Simulation summary

formula	system	theory	remark	result
F-terminated amorphous HfO2 (6.7 F nm⁻²)	reaction F* + Hf(MeCp)2Me(OMe) → OMe* + Hf(MeCp)2MeF (Hf(MeCp)2Me(OMe) = methoxo(methyl)bis(methylcyclopentadienyl)hafnium), supercell area of 1.19 nm²	optB88-vdW//r2SCAN+rVV10	not checked against measurements; one patch of a glass that a learned potential made; the slab has a lower form	reaction energy with the products still adsorbed, referenced to the separated reactants -1.47 eV; reaction energy including product desorption, relative to the separated reactants -0.21 eV; E_des of the gaseous product 1.26 eV
bare TiN(100)	MoCl5 adsorbed on a full inhibitor layer of methanesulfonic acid (bound by MeSO3H → CH3SO3* + ½ H2; 5.6 per nm²), 1.78 nm² cell	transition-state theory on r2SCAN+rVV10	not checked against measurements; the adsorbed precursor is ionized, so this holds only at about one per cell; with estimated vibrations	activation energy of non-dissociative desorption at 400 °C (Arrhenius) 0.92 eV; log10(ν_des / s⁻¹) for desorption of the intact molecule at 400 °C 16.8; log10 of the molecular desorption rate constant in s⁻¹ at 250 °C 7.9; log10 of the molecular desorption rate constant in s⁻¹ at 400 °C 9.9; log10 of the molecular desorption rate constant in s⁻¹ at 550 °C 11.2
amorphous SiO2 with 4.1 OH per nm²	reaction [C6H5O3P]H* + MoO2Cl2 → [C6H5O3P]MoO2Cl* + HCl at a full inhibitor layer of phenylphosphonic acid (bound by PhPO3H2 + OH* → PC6H6O3* + H2O; 3.4 per nm²), 1.45 nm² cell, gas at 10 Pa	transition-state theory on r2SCAN+rVV10	not checked against measurements; one patch of a glass that a learned potential made; the slab has a lower form; with estimated vibrations	log10 of the site-normalised net rate (s⁻¹) at 250 °C, parallel reactions not considered -2.3; log10 of the site-normalised net rate (s⁻¹) at 400 °C, parallel reactions not considered -2.0; log10 of the site-normalised net rate (s⁻¹) at 550 °C, parallel reactions not considered -1.7
bare Cu(111)	reaction Ru(tmm)(CO)3 → Ru(tmm)(CO)2* + CO* (Ru(tmm)(CO)3 = tricarbonyl(trimethylenemethane)ruthenium), 0.88 nm² cell, gas at 10 Pa	transition-state theory on r2SCAN+rVV10	this method missed its lab check on sticking probabilities; a lower, reacted state exists; an approximate top, which may be no true saddle	Arrhenius activation energy at 250 °C, relative to the adsorbed state 0.09 eV; log10(A / s⁻¹) for the reaction from the adsorbed state at 250 °C 13.4; log10 k_fwd (k_fwd in s⁻¹, adsorbed reactant) at 250 °C 12.5; log10 of the rate constant of the reverse reaction in s⁻¹ at 250 °C 2.1; log10 of the site-normalized forward reaction rate in s⁻¹ at 250 °C, treating the reaction as irreversible 4.1
W (110), bare	reaction [C2H5O]* + HfCl4 → Cl* + [C2H5O]HfCl3 at a full inhibitor layer of (3-aminopropyl)triethoxysilane (bound by APTES → SiC7H18NO2* + C2H5O*; 1.3 per nm²), 1.48 nm² periodic slab, gas held at 10 Pa	transition-state theory on optB88-vdW//r2SCAN+rVV10	not checked against measurements; the reference layer relaxed to a lower form; with estimated vibrations	log10 k_fwd (k_fwd in s⁻¹, adsorbed reactant) at 250 °C 1.9